Calculated properties

Task: estimate the GGA-PBEsol result for HoVB4 [Pbam].
Answer: resistivity at 300 K 40.0 μΩ cm

Task: estimate the r²SCAN result for BaAg5 [P6/mmm].
Answer: resistivity at 300 K 22.0 μΩ cm

Task: estimate the r²SCAN result for CuAl [Pnma].
Answer: resistivity at 300 K 6.2 μΩ cm
In the lab, CuAl (body-centered orthorhombic) shows a resistivity of 11.4 μΩ cm.

Task: estimate the r²SCAN result for Hf2Ga [I4/mcm].
Answer: resistivity at 300 K 37.0 μΩ cm

Task: estimate the r²SCAN result for Nb3S4 [P63/m].
Answer: resistivity at 300 K 390.0 μΩ cm

Task: estimate the PBEsol with spin–orbit coupling result for Pd2Sn [Pnma].
Answer: resistivity at 300 K 20.0 μΩ cm

Task: estimate the r²SCAN result for W [Pm-3n].
Answer: resistivity at 300 K 13.0 μΩ cm
Experiment gives it a resistivity of 200 μΩ cm (β-W (A15), metastable phase stabilised by small amounts of oxygen).

Task: estimate the r²SCAN result for Ca6RhAg2 [P-62m].
Answer: resistivity at 300 K 25.0 μΩ cm

Task: estimate the r²SCAN result for La2GaP [Cmcm].
Answer: resistivity at 300 K 89.0 μΩ cm

Q: What does r²SCAN give for TaB [Cmcm]?
A: The resistivity at 300 K is 9.0 μΩ cm.
Experimentally, it has a resistivity of 100 μΩ cm (293 K).

Q: What does r²SCAN give for PrRuGe [P4/nmm]?
A: The resistivity at 300 K is 61.0 μΩ cm.

Task: estimate the r²SCAN result for SrPdP [P63/mmc].
Answer: resistivity at 300 K 26.0 μΩ cm